Computed values

crystal, space group, case, theory, result
MoO₂F, No. 123, -, DFT (r2SCAN), density 4.25 g/cm³; energy above competing phases 104 meV/atom; cohesive energy 5.30 eV/atom; states at Fermi level 0.17 per eV per atom
LiY₂AlB₈, No. 38, (120) surface plane, DFT (r2SCAN), work function 3.8 eV
wurtzite copper(I) chloride, No. 186, -, DD-r²SCANH with spin-orbit coupling, excess of the least direct gap over the band gap by DD-r2SCANH 0.00 eV
Ir₄BeSi₂, No. 123, -, DFT (r2SCAN), density 15.20 g/cm³; cohesive energy 6.67 eV/atom; states at Fermi level 0.242 per eV per atom